At the LDA on r²SCAN+rVV10 geometries level, a free-standing brookite TiO2(100) slab with 6 cation layers (indexed on a 9.2 × 5.4 × 5.1 Å cell, with 1 × (O replaced by 2 F) on each face per 28 Å² cell) (remark: not checked against measurements; these methods wrongly put other TiO2 phases below rutile) shows an energy relative to the bulk rutile (P42/mnm) phase and free HF and H2O at 0 K of 23.7 meV per cation and an energy of the crystal that it was cut from relative to the bulk rutile (P42/mnm) phase of -31.7 meV per cation.